Calculated properties

[r2SCAN+rVV10//rev-vdW-DF2] the reaction CH4* → CH3* + H* on Cu(111) (remark: not checked against measurements): reaction energy (each species adsorbed separately) = 0.45 eV
[r2SCAN+rVV10] a C dangling bond (backed by three Si) near the interface of SiO2 on the polar faces of 4H-SiC, 0.8 Å into the 4H-SiC from interface 2, the C face, (000-1), of 4H-SiC against SiO2, total charge 0, reaction: C-H + HCl → C-Cl + H2 (remark: one path at one site in one model; not checked against measurements): energy of the initial state relative to the neutral passivated site alone and HCl in the gas = -0.07 eV, energy of the transition state relative to the neutral passivated site alone and HCl in the gas = 6.06 eV, energy of the final state relative to the neutral passivated site alone and HCl in the gas = 2.27 eV, reaction energy from separated reactants to separated products = 2.31 eV
[r2SCAN-D4//PBE0-D3(BJ)] gas-phase reaction ZrI4 + H2O → ZrI3(OH) + HI (remark: not checked against measurements): reaction enthalpy at 298 K = 3.9 kJ/mol
[HSE06 on r2SCAN+rVV10 geometries] a free-standing (001) film of 6 cation layers cut from polar orthorhombic (Pca21) ZrO2, polar axis c, with 1 × (F⁻ added on the positive face and H⁺ added on the negative face) per 27 Å² cell (remark: not checked against measurements): surface energy (mean of both faces, relative to the crystal and free HF at 0 K) = 1.07 J/m2, energy relative to the bulk monoclinic (P21/c) phase and free HF at 0 K = 360.8 meV per cation, energy of the crystal that it was cut from relative to the bulk monoclinic (P21/c) phase = 62.7 meV per cation
[r2SCAN-D4//ωB97X-D3(BJ)] gas-phase dissociative ionization e⁻ + SiMe2(OMe)2 → SiMe2(OMe)⁺ + OCH3 + 2 e⁻ (remark: not checked against measurements): thermochemical threshold energy at 0 K = 10.92 eV
[scalar-relativistic Hartree-Fock] an isolated pair of neutral S and Sn atoms, lowest electronic state found, relative to the separate atoms (remark: not checked against measurements): interaction energy (0.25 Å apart) = 8477.3 eV, interaction energy (0.3 Å apart) = 5665.3 eV, interaction energy (0.35 Å apart) = 3901.8 eV, interaction energy (0.4 Å apart) = 2738.5 eV, interaction energy (0.45 Å apart) = 1981.5 eV, interaction energy (0.5 Å apart) = 1474.0 eV
[r2SCAN+rVV10+SOC] vanadium on W's site in free-standing monolayer 2H-WS2 (remark: a carrier spreads over the cell; such values missed their lab check): transition level above valence band (0/-1) = 0.45 eV, transition level below conduction band (0/-1) = 1.26 eV, transition level relative to the vacuum level (0/-1) = -5.27 eV
[LAK on r2SCAN geometries] amorphous Ga-Zn oxide (Ga:Zn = 1:2), interstitial H (charge 0; as H on metal; nearest metals Zn at 1.9 Å, Zn at 1.9 Å, Zn at 2.8 Å, Ga at 2.9 Å and Ga at 3.4 Å) (remark: not checked against measurements; a learned potential made the glass; the structure isn't a minimum in HSE06; this form is never the stable one in HSE06): standard deviation of the whole ESR pattern from In, Ga and H hyperfine splittings = 16.2 mT, standard deviation of the whole ESR pattern from In, Ga and H hyperfine splittings (without the nucleus that adds most) = 1.0 mT, participation ratio of the spin (as a share of a cell of about 160 atoms) = 0.038